Computed values

COOH* on tetragonal MoSi2(110) (Mo/Si termination) by rev-vdW-DF2 (remark: this method missed its lab check) => ΔEf (vs. H2O(g), CH4(g), H2(g)) 1.12 eV
post-reactive complex in the gas-phase abstraction reaction of NbBr5 with SiCl3 to give NbBr4 and SiBrCl3, doublet by PW6B95-D3(BJ)//ωB97X-D3(BJ) (remark: not checked against measurements) => ΔH(298 K) relative to separated reactants -160.4 kJ/mol